At the DFT (PBEsol) level, a WPtPd(100) slab [Imm2, orthorhombic] (6.9 Å slab) shows a surface energy per unit area of 2.85 J m-2.

At the PW91 level, the (110) surface of MgCdO2 [P4/mmm] (11.5 Å film) (remark: doubtful: it includes the strain energy of another functional's geometry) shows a surface energy per unit area of 0.45 J m-2.

At the SCAN level, an AgCuAs2Te2(100) slab [Pmn2_1, orthorhombic] (6.5 Å slab) (remark: doubtful: it includes the strain energy of another functional's geometry) shows a surface energy per unit area of 0.24 J m-2.

At the DFT (LDA) level, a Mg2AsI(11-20) slab [R3m, rhombohedral] (8.8 Å slab) (remark: doubtful: it includes the strain energy of another functional's geometry) shows a surface energy per unit area of 0.33 J m-2.

According to DFT (PBE), a rocksalt LaS(001) slab [Fm-3m, cubic] (14.5 Å slab) (remark: doubtful: it includes the strain energy of another functional's geometry) has a surface energy per unit area of 0.52 J m-2.

At the DFT (PBE) level, a TiNi2Al3(10-10) slab [P-3m1, trigonal] (9.7 Å slab) shows a surface energy per unit area of 1.34 J m-2.

At the DFT (PBE) level, a LaNi2As2(100) slab [P4/nmm, tetragonal] (8.5 Å slab) shows a surface energy per unit area of 0.94 J m-2.

At the DFT (PBEsol) level, a RhAl3(110) slab [P4/mmm, tetragonal] (10.1 Å slab) shows a surface energy per unit area of 1.68 J m-2.

According to DFT (PBEsol), a 2H-Ag(0001) slab (18.8 Å slab) has a surface energy per unit area of 1.01 J m-2. In experiments on Ag (Fm-3m), the mean surface energy is 1.14 J/m².

According to rSCAN, a zincblende GaP(110) slab [F-43m, cubic] (13.5 Å slab) (remark: doubtful: it includes the strain energy of another functional's geometry) has a surface energy per unit area of 0.91 J m-2. When it is measured, the surface energy is 1.9 J/m² (zinc-blende, (110) face).

According to AM05, the (11-20) surface of PtAgCu3 [R3m] (6.8 Å film) (remark: doubtful: it includes the strain energy of another functional's geometry) has a surface energy per unit area of 1.92 J m-2.

At the DFT (PBE) level, a MnP-type RuP(100) slab (11.0 Å slab) (remark: doubtful: it includes the strain energy of another functional's geometry) shows a surface energy per unit area of 2.23 J m-2.